crystal, case, functional, remark, result
a-GaZnO (Ga:Zn = 2:1), "Ga atom (bonded to 5 O at 1.85 to 2.02 Å), no defects, quench #4", LAK on r2SCAN geometries, such values missed their lab check; a learned potential made the glass, nuclear quadrupole coupling constant C_Q of ⁷¹Ga 8.1 MHz
amorphous 3:1:1 indium-gallium-zinc oxide, "Ga atom (bonded to 5 O at 1.87 to 2.08 Å), no defects, quench #8", r2SCAN with semicore states, such values missed their lab check; a learned potential made the glass, nuclear quadrupole coupling constant C_Q of ⁷¹Ga 12.5 MHz
amorphous 2:3:1 indium-gallium-zinc oxide, "Ga atom (bonded to 4 O; 3.90 Å from the defect) (the higher in coupling of 2 such) at an O vacancy (charge 0; the missing O was bonded to 1 In and 2 Ga; nearest metals Ga at 1.7 Å, Ga at 1.8 Å, In at 2.6 Å, In at 3.2 Å and Zn at 3.5 Å)", r2SCAN, such values missed their lab check; a learned potential made the glass, nuclear quadrupole coupling constant C_Q of ⁷¹Ga 13.4 MHz; EFG asymmetry parameter η 0.58
amorphous 1:3:2 indium-gallium-zinc oxide, "Ga atom (bonded to 4 O; 3.40 Å from the defect) at an O vacancy with one H 3.9 Å away (charge -1; as H on metal; the missing O was bonded to 2 Ga and 1 Zn; the metals nearest to the vacant site are Zn at 1.2 Å, Ga at 1.8 Å, Ga at 2.2 Å, Zn at 3.1 Å and Zn at 3.6 Å)", LAK on r2SCAN geometries, "such values missed their lab check; a learned potential made the glass; metals trap two of the electrons, and in HSE06 such forms are almost never as stable as charge +1; includes a lasting rearrangement of the glass", nuclear quadrupole coupling constant C_Q of ⁷¹Ga 11.8 MHz
a-InGaO (In:Ga = 1:1), "Ga atom (bonded to 4 O; 2.29 Å from the defect) at an O vacancy holding one H (charge -1; as H on metal; the missing O was bonded to 2 In and 1 Ga; nearest metals Ga at 1.5 Å, In at 1.8 Å, In at 2.3 Å, Ga at 3.0 Å and Ga at 3.3 Å)", r2SCAN, "such values missed their lab check; a learned potential made the glass; it may ionize in a larger cell; metals trap two of the electrons, and in HSE06 such forms are almost never as stable as charge +1", nuclear quadrupole coupling constant C_Q of ⁷¹Ga 8.1 MHz; EFG asymmetry parameter η 0.47
amorphous In-Ga-Zn oxide (In:Ga:Zn = 3:2:1), "Ga atom (bonded to 4 O; 3.98 Å from the defect) at an O vacancy holding one H (charge +1; as H on metal; the missing O was bonded to 3 In; nearest metals In at 2.0 Å, In at 2.5 Å, In at 3.2 Å, In at 3.3 Å and Ga at 3.5 Å)", HSE06 on r2SCAN geometries, such values missed their lab check; a learned potential made the glass, nuclear quadrupole coupling constant C_Q of ⁷¹Ga 24.3 MHz
melt-quenched amorphous InGaZnO₄ (quench rate 3 K/ps), "Ga atom (bonded to 5 O; 3.07 Å from the defect) at an O vacancy (charge +2; the missing O was bonded to 1 Ga and 2 Zn; nearest metals Zn at 2.1 Å, Ga at 2.1 Å, Zn at 2.9 Å, In at 2.9 Å and Ga at 3.1 Å)", LAK on r2SCAN geometries, such values missed their lab check; a learned potential made the glass; includes a lasting rearrangement of the glass, nuclear quadrupole coupling constant C_Q of ⁷¹Ga -15.5 MHz
amorphous 2:1:2 indium-gallium-zinc oxide, "Ga atom (bonded to 4 O; 2.98 Å from the defect) at two interstitial H from a split H2 (charge 0; as one H on metal and a hydroxyl; the metals nearest to either H are In at 1.9 Å, Zn at 2.4 Å, Zn at 2.4 Å, Zn at 2.5 Å and Zn at 2.5 Å)", r2SCAN, such values missed their lab check; a learned potential made the glass, nuclear quadrupole coupling constant C_Q of ⁷¹Ga 20.8 MHz; EFG asymmetry parameter η 0.50
a-InGaO (In:Ga = 1:5), "Ga atom (bonded to 4 O; 3.78 Å from the defect) at interstitial H (charge -1; as a hydroxyl; nearest metals Ga at 2.4 Å, Ga at 2.5 Å, Ga at 2.5 Å, Ga at 2.7 Å and Ga at 2.8 Å)", LAK on r2SCAN geometries, "such values missed their lab check; a learned potential made the glass; metals trap two of the electrons, and in HSE06 such forms are almost never as stable as charge +1", nuclear quadrupole coupling constant C_Q of ⁷¹Ga 25.7 MHz
amorphous 1:4:1 indium-gallium-zinc oxide, "Ga atom (bonded to 4 O at 1.83 to 1.88 Å), no defects, quench #3", r2SCAN with semicore states, such values missed their lab check; a learned potential made the glass, nuclear quadrupole coupling constant C_Q of ⁷¹Ga 29.2 MHz
amorphous 1:2:1 indium-gallium-zinc oxide, "Ga atom (bonded to 5 O at 1.87 to 2.18 Å), no defects, quench #5", r2SCAN with semicore states, such values missed their lab check; a learned potential made the glass, nuclear quadrupole coupling constant C_Q of ⁷¹Ga 10.4 MHz
a-GaZnO (Ga:Zn = 1:1), "Ga atom (bonded to 4 O at 1.83 to 1.86 Å), no defects, quench #8", LAK on r2SCAN geometries, such values missed their lab check; a learned potential made the glass, nuclear quadrupole coupling constant C_Q of ⁷¹Ga 5.8 MHz